We ran rev-vdW-DF2 on the reaction Ru(C2H5)Cp(CO)2* → Ru(CH3CH)Cp(CO)2* + H* on Ru(0001) precovered with 10.1 H per nm² (1.59 nm² cell) (remark: the search may have missed a lower arrangement of the layer; further bonds break past the saddle) and found that its breaking C-H bond distance at the TS is 1.48 Å, its magnitude of the imaginary vibrational wavenumber at the saddle point, slab kept rigid is 610 cm-1, its q_ads(TS), net Bader charge is -0.73 e and its ZPE difference between transition state and initial state is -0.15 eV.
We ran ωB97M-V with measured sublimation enthalpies and rev-vdW-DF2's formation energy of the solid on the reaction Ir(acac)(CO)2(g) + [Al(N(CH3)2)3]2(g) → IrAl(s) + Al(N(CH3)2)2(acac)(g) + 2 HN(CH3)2(g) + 2 CH3NCH2(g) + 2 CO(g) (acac: acetylacetonate) (remark: this method missed its lab check) and found that its enthalpy of reaction at 298 K is 2.20 eV.
When an O atom (bonded to 2 In and 2 Zn; 2.55 Å from the defect) at interstitial H (charge -1; as H on metal; nearest metals In at 1.8 Å, Zn at 2.0 Å, Zn at 2.4 Å, Zn at 2.5 Å and In at 3.2 Å) in InGaZnO4 in a low-density amorphous state at 5.24 g/cm³ is calculated with LAK on r²SCAN geometries (remark: such values missed their lab check; a learned potential made the glass; usually not the lowest form at this charge), the ¹⁷O QCC (C_Q) is 2.11 MHz.
When an F atom (bonded to Mo; F-Mo 1.87 Å) of intact adsorbed MoF6 on NiAl(110) (clean surface) (coverage 1.08 per nm²) is calculated with r²SCAN ΔSCF on r²SCAN+rVV10 geometries (remark: not checked against measurements; partly dissociated, with a bond stretched by over 18%), the ΔEB(F 1s) relative to Mo-bonded F in MoF6 gas with the surface's pre-adsorption work function added is -5.23 eV, the initial-state contribution to the fluorine 1s chemical shift from fluorine bonded to molybdenum in MoF6 vapour, corrected by adding the adsorbate-free substrate's work function is -2.46 eV and the final-state contribution to the F 1s core-level shift relative to F bonded to Mo in gas-phase MoF6, with the work function of the adsorbate-free surface added is -2.77 eV.
When Sb_Si-V_Si in diamond cubic Si (space group Fd-3m) (charge 0, spin 1/2, about Cs symmetry, nucleus: Si with 3 Si at 2.34 to 2.35 Å, with the most spin) is calculated with r²SCAN on HSE06 geometries (remark: the ground state is unsure), the integrated spin magnetization in the atom's Voronoi volume is 0.509 electrons.
We ran ωB97M(2)//PBE0-D3(BJ) on the gas-phase reaction BiMe2(SH) → BiMe2 + SH (remark: not checked against measurements) and found that its bond dissociation energy at 298 K (as an enthalpy) is 248.8 kJ/mol.
We ran RPBE on r²SCAN+rVV10 geometries on one Pt atom on free-standing pristine monolayer MoS2 in the 1H phase, under 4% biaxial tension (remark: not checked against measurements; assumes that the spin changes freely) and found that its through-plane migration barrier across the sheet from the landing site is 2.41 eV.
When Ir_4/IrO2(110) (clean surface) (unreacted with the surface) is calculated with r²SCAN+rVV10 (remark: this method missed its lab check; may include a change of the surface itself; the thin slab distorts), the energy of the heaped or upright form less the flat-lying form is 0.79 eV.
We ran r2SCAN on oxygen vacancy (V_O) close to the interface between amorphous HfO2 and amorphous Al2O3 (4.1 Å into the amorphous HfO2 from interface 2, at a site bonded to 3 Hf) (remark: one site in one model; a lower structure may be missing; the same calculation in HSE06 missed its lab check) and found that its defect effective U parameter centered on charge state +1 is 0.13 eV.
When H atom transfer from adsorbed CH3CC to the Si-terminated NbSi2(10-12) surface, leaving CH2CC* is calculated with harmonic transition-state theory on r²SCAN+rVV10//rev-vdW-DF2 (remark: the same calculation in rev-vdW-DF2 missed its lab check on barriers), the log10(k1/s⁻¹), forward step, T = 200 °C is 1.3, the log10(k1/s⁻¹), forward step, T = 300 °C is 3.3, the log10(k1/s⁻¹), forward step, T = 400 °C is 4.7 and the base-10 logarithm of the per-site reverse rate constant in s⁻¹ at 300 °C and unit coverages is 4.7.
We ran rev-vdW-DF2 on the reaction Al(CH3)Br2* → AlBr2* + CH3* on W(110) (remark: this method missed its lab check; only an estimate, as no saddle converged; a reactant or product has no intact minimum) and found that its apparent activation energy relative to the gas-phase reactant is -0.72 eV.
When SiCl4(ads) → SiCl3(ads) + Cl(ads) on CoSi2(110) with mixed Co/Si termination is calculated with harmonic transition-state theory on rev-vdW-DF2 (remark: this method missed its lab check on barriers; the saddle is mainly another motion than the bond's breaking), the log10(k1/s⁻¹), forward step, T = 200 °C is 7.2, the log10(k1/s⁻¹), forward step, T = 300 °C is 8.1, the log10(k1/s⁻¹), forward step, T = 400 °C is 8.7, the base-10 logarithm of the per-site reverse rate constant in s⁻¹ at 300 °C and unit coverages is -0.5 and the log10 of the reactive sticking coefficient at 300 °C is -4.3.
When one Ne atom in amorphous AlN network (at one cell's bottleneck, in a ring of 4 Al and 4 N atoms, centred 1.68 Å from the nearest atom of the undisturbed glass, closest contact Ne to Al 2.04 Å) is calculated with transition-state theory on r²SCAN+rVV10 (remark: not checked against measurements; a learned potential made the glass; bonds of the glass change; uncertain by an order of magnitude or more; a real film may be far more permeable), the log₁₀ gas permeability in mol·m/(m²·s·Pa), that cell, dilute limit, 25 °C is -80.4, the log₁₀ gas permeability in mol·m/(m²·s·Pa), that cell, dilute limit, 200 °C is -56.0 and the log₁₀ gas permeability in mol·m/(m²·s·Pa), that cell, dilute limit, 400 °C is -43.6.
We ran LAK on r²SCAN geometries on InGaZnO4 (R3m) with Lu on 25% of the In sites (3.1×10²¹ cm⁻³) (crystal with Ga and Zn in separate layers, periodic array of neutral dopants, at the undoped r2SCAN lattice, no spin-orbit coupling) (remark: not checked against measurements) and found that its free-carrier-to-dopant ratio n_free/N_dop (carriers in host bands) is 0.00.
We ran r²SCAN+rVV10 on iPrOH adsorbed on amorphous SiO2 with 4.1 Si-CH3 per nm² (coverage 0.69 per nm², intact) (remark: one small patch, and a learned potential made the glass) and found that its deformation energy of the surface is 0.02 eV, its E_def(adsorbate) is 0.00 eV, its interaction energy between the distorted adsorbate and distorted surface is -0.54 eV and its nonlocal dispersion contribution to the adsorption energy is -0.31 eV.
When an O atom (bonded to 3 In; 3.85 Å from the defect) at an O vacancy (charge +2; the missing O was bonded to 4 In and 1 Ga; nearest metals Ga at 2.2 Å, In at 2.2 Å, In at 2.4 Å, In at 2.5 Å and In at 2.6 Å) in amorphous InGaO_x (In/Ga = 3/1) is calculated with r2SCAN (remark: such values missed their lab check; a learned potential made the glass; includes a lasting rearrangement of the glass), the ¹⁷O QCC (C_Q) is -3.19 MHz and the η (EFG) is 0.71.
When the reaction C3H8(g) → CH(CH3)2* + H* (dissociative adsorption) at two neighbouring atoms of a step's edge (bare C and bare C) on otherwise H-covered 4H-SiC(0001) with bilayer steps (2.62 nm² cell) is calculated with RPBE//r²SCAN+rVV10 (remark: r2SCAN+rVV10 missed its lab check on barriers; a spin crossing wasn't calculated), the forward reaction barrier from the adsorbed state is 0.88 eV, the ΔETS with reactants at infinite separation as reference is 1.03 eV, the activation energy of the reverse reaction is 2.10 eV and the ΔE‡_overall, largest rise from any state to a subsequent one is 1.03 eV.
When the gas-phase reaction Ir(hfac)(C2H4)2 + H2 → IrH(C2H4)2 + Hhfac (hfac: hexafluoroacetylacetonato) is calculated with ωB97M-V//PBE0-D3(BJ) (remark: not checked against measurements; the saddle lies below the separated products; oxidative addition wasn't searched), the one-step activation enthalpy at 298 K relative to the separated reactants is 109.5 kJ/mol, the activation Gibbs energy ΔG‡ at 298 K and 1 bar for a single step, with separated reactants as the zero of energy is 140 kJ/mol, the activation Gibbs energy ΔG‡ at 500 K and 1 bar for a single step, with separated reactants as the zero of energy is 162 kJ/mol and the activation Gibbs energy ΔG‡ at 700 K and 1 bar for a single step, with separated reactants as the zero of energy is 185 kJ/mol.
We ran PBEsol on GaPtLu (space group Pnma) (r2SCAN structure, axes b < a < c) and found that its resistivity–mean free path product for transport along a, constant-λ approximation is 10.7 ×10⁻¹⁶ Ω m², its ρλ along the b axis at constant λ is 13.2 ×10⁻¹⁶ Ω m², its product of bulk resistivity and electron mean free path for current along c, with constant mean free path is 22.5 ×10⁻¹⁶ Ω m² and its resistivity-mean free path product ρλ in the constant-λ approximation (from the orientationally averaged conductivity) is 14.1 ×10⁻¹⁶ Ω m².
We ran scalar-relativistic MP2 on an isolated system of one neutral molybdenum atom and one neutral rhodium atom (lowest electronic state found, spin-unrestricted) (remark: less sure, as one determinant describes the pair poorly; unlike r2SCAN's) and found that its 2M_S at R = 1.8 Å is 1 and its 2M_S at R = 2 Å is 1.
We ran r²SCAN with semicore states on an In atom (bonded to 6 O at 2.13 to 2.30 Å) in amorphous 4:2:3 indium-gallium-zinc oxide (defect-free, quenched sample 4) (remark: such values missed their lab check, which had only other elements; a learned potential made the glass) and found that its ¹¹⁵In NQCC (C_Q) is -209 MHz.
We ran scalar-relativistic CCSD(T) on an isolated system of one neutral molybdenum atom and one neutral technetium atom (lowest electronic state found, spin-unrestricted) (remark: unlike r2SCAN's) and found that its 2M_S at R = 0.45 Å is 1 and its 2M_S at R = 0.5 Å is 1.
When the [Ce(HO2)2(H2O)5]⁺ cation in water (distorted tricapped trigonal prismatic, doublet, ligand bound by 2 O and 2 OH, protonated at coordinated O ×2; ligand, in any protonation state: peroxide) is calculated with B3LYP-D4/C-PCM with no outer waters, the shortest Ce–O(ligand) bond length is 2.339 Å, the longest bond length from Ce to the ligand's O is 2.349 Å, the shortest bond length from Ce to the ligand's OH is 2.605 Å, the longest bond length from Ce to the ligand's OH is 2.610 Å, the shortest bond distance between cerium and an aqua ligand is 2.613 Å and the maximum Ce–O(water) bond length is 2.699 Å.
We ran binary-encounter-Bethe (BEB) theory on Hartree-Fock orbitals with an ωB97M-V threshold on gaseous SiH(NEt2)2 (name: bis(diethylamido)hydridosilicon) (remark: not checked against measurements) and found that its maximum total electron-impact ionization cross section is 29.0 Å² and its electron energy at the ionization cross section maximum is 74 eV.